Computed values

[r2SCAN] Zr2TiCu (space group P4/mmm): electrons per atom (filled shells, Zr 4d) = 3.3, band centre from the Fermi level (filled shells, Zr 4d) = -1.63 eV, electrons per atom (filled shells, Ti 3d) = 2.8, band centre from the Fermi level (filled shells, Ti 3d) = -1.14 eV, electrons per atom (filled shells, Cu 3d) = 9.7, band centre from the Fermi level (filled shells, Cu 3d) = -3.45 eV
[r²SCAN+rVV10] KCaSnCl5 (space group C2/c): field gradient Vzz (K) = 1.41 ×10²¹ V/m², field gradient's asymmetry (K) = 0.36, quadrupole coupling size (K) = 2.05 MHz, highest NQR line (K) = 1.05 MHz, field gradient Vzz (Ca) = 1.61 ×10²¹ V/m², field gradient's asymmetry (Ca) = 0.98